First-principles data

compound, system, functional, harmonic wavenumber of the highest-frequency mode [cm^-1]
aqueous [Mg(NH2OH)(H2O)5]²⁺, "octahedral, singlet, ligand bound by 1 O on N, protonated at amine N; ligand, in any protonation state: hydroxylamine", B3LYP-D4/C-PCM with no outer waters, 3840
[Hf(C4H3O6)(OH)(H2O)3] dissolved in water, "capped octahedral, singlet, ligand bound by 1 alcohol O and 2 carboxyl O, protonated at alcohol O; ligand, in any protonation state: L-tartrate", B3LYP-D4/C-PCM with no outer waters, 3833
aqueous [Ru(C3H4N2)(H2O)5]²⁺ ion, "octahedral, singlet, ligand bound by 1 ring N, protonated at ring N; ligand, in any protonation state: pyrazole", B3LYP-D4/C-PCM with no outer waters, 3808
aqueous [TaO(NH3)(OH)3(H2O)], "distorted octahedral, singlet", B3LYP-D4/C-PCM with no outer waters, 3836
aqueous C4H3O5³⁻, "singlet; ligand, in any protonation state: L-malate", B3LYP-D4/C-PCM with no outer waters, 3097
[Cu(C6H4N3)(H2O)4]⁺ dissolved in water, "square pyramidal, doublet, ligand bound by 1 ring N; ligand, in any protonation state: benzotriazole", B3LYP-D4/C-PCM with no outer waters, 3835
Cu(CO3)(H2O)2⁻ (aq), "T-shaped, singlet, ligand bound by 1 O; ligand, in any protonation state: carbonate", B3LYP-D4/C-PCM with no outer waters, 3815
LaF4(H2O)3⁻ (aq), "distorted pentagonal bipyramidal, singlet", B3LYP-D4/C-PCM with no outer waters, 3818
[Ta(HCO3)(OH)4(H2O)] dissolved in water, "distorted octahedral, singlet, ligand bound by 1 O, protonated at O; ligand, in any protonation state: carbonate", B3LYP-D4/C-PCM with no outer waters, 3828
[Cu(C5H7O2)(H2O)] dissolved in water, "distorted T-shaped, singlet, ligand bound by 2 carbonyl O; ligand, in any protonation state: acetylacetonate", B3LYP-D4/C-PCM with no outer waters, 3821
[Ru(CH3N5)(OH)2(H2O)3]⁺ dissolved in water, "octahedral, doublet, ligand bound by 1 ring N, protonated at ring N; ligand, in any protonation state: 5-aminotetrazolate", B3LYP-D4/C-PCM with no outer waters, 3808
HSO4⁻ anion in water, "singlet, protonated at sulfuryl O; ligand, in any protonation state: sulfate", B3LYP-D4/C-PCM with no outer waters, 3717
[VO2(C4H6O6)(H2O)3]⁺ dissolved in water, "distorted octahedral, singlet, ligand bound by 1 carboxyl O, protonated at alcohol O ×2 and carboxyl O ×2; ligand, in any protonation state: L-tartrate", B3LYP-D4/C-PCM with no outer waters, 3812
aqueous [In(C2H3O2)2(H2O)4]⁺, "octahedral, singlet, ligand bound by 2 carboxyl O; ligand, in any protonation state: acetate", B3LYP-D4/C-PCM with no outer waters, 3801
aqueous [LaF(H2O)8]²⁺, "capped square antiprismatic, singlet", B3LYP-D4/C-PCM with no outer waters, 3841
aqueous [Bi(C3H4N2)(OH)(H2O)5]²⁺ ion, "distorted pentagonal bipyramidal, singlet, ligand bound by 1 ring N, protonated at ring N; ligand, in any protonation state: imidazole", B3LYP-D4/C-PCM with no outer waters, 3839